{"compound": "CaBi4O9", "space_group": "P2/c", "method": "r2SCAN", "electron density of states mass [m_e]": 1.7, "effective density of conduction states at 300 K [per cm³]": 5.4e+19, "distance to the next conduction band [eV]": 0.07, "hole mass [m_e]": 2.7, "hole density of states mass [m_e]": 3.2, "effective density of valence states at 300 K [per cm³]": 1.4e+20}
{"compound": "LaBiO3", "space_group": "R-3", "method": "r2SCAN", "electron density of states mass [m_e]": 0.82, "effective density of conduction states at 300 K [per cm³]": 1.9e+19, "distance to the next conduction band [eV]": 1.25, "hole mass [m_e]": 2.7, "hole density of states mass [m_e]": 4.1, "effective density of valence states at 300 K [per cm³]": 2.1e+20}